According to PBE+D3(BJ), a two-dimensional crystal of InBi<sub>2</sub>SbTe<sub>6</sub> (space group #6) (1 layer) has a cleaving energy of 0.46 J m-2.
According to LDA, AlMnSc<sub>2</sub>C (space group #123) has a N(E) within ~0.4 eV of E<sub>F</sub> of 0.456 states/eV per atom.
According to PBEsol, Al2NP (space group P3m1) (under -2% of biaxial strain in the (0001) plane (on the ordered crystal's own axes)) has a unit cell dimension a of 3.390 Å and a c of 5.820 Å.
According to HSE06@PBE, a two-dimensional crystal of ordered Sb<sub>2</sub>S<sub>1.5</sub>Te<sub>1.5</sub> (space group #8) (1 layer) has a theoretical lowest direct band-gap energy E<sub>dir</sub> of 1.296 eV.
At the r2SCAN level, Cr substituting for Ni in K2NiF4 (space group I4/mmm) (1 in 4) shows a net spin magnetisation per cell of 1.915 μB and a maximum local spin moment of 3.237 μB.
At the PBEsol level, the (11-20) surface of CuPt-ordered InP<sub>0.5</sub>As<sub>0.5</sub> (space group #160) (4.2 Å film) shows a mean nearest-neighbor separation of 2.518 Å, a film thickness measured between the outermost atomic centers of 2.798 Å and a minimum nearest-neighbour distance of 2.484 Å.
According to PBE, Li2TaNbO6 (space group R3) (remark: doubtful: it includes the strain energy of another functional's geometry) has an enthalpy of mixing ΔH<sub>mix</sub> from the R3c end members LiTaO<sub>3</sub> and LiNbO<sub>3</sub> of 2.845 meV/atom.
At the EAM (force field) level, the (001) surface of Cu (space group Fm-3m) (10.9 Å film) shows an E<sub>surf</sub> of 1.35 J m-2. Experimentally, Cu (Fm-3m) has a mean surface energy of 1.67 J/m².
At the PBEsol level, a (111) surface slab of Al<sub>2</sub>Pd (about 14 Å thick, with Cd for the outermost Al) shows a theoretical energy band gap of 0.00 eV.
According to PBEsol, the (11-20) surface of GaInLi<sub>3</sub> (space group #160) (4.6 Å film) (remark: doubtful) has a N(E) within ~0.2 eV of E<sub>F</sub> of 0.368 states/eV per atom.
According to RPBE, a neutral Co-on-Ti antisite defect (Co<sub>Ti</sub>) in CoTiGe<sub>2</sub>Si<sub>2</sub> (space group #160) (24-atom cell, from the pure elements) (remark: doubtful: it includes the strain energy of another functional's geometry) has an E<sub>f</sub> of 1.61 eV.
At the r2SCAN level, the (110) surface of FeNbSb half-Heusler (6.2 Å film) shows an E<sub>surf</sub> of 2.13 J m-2.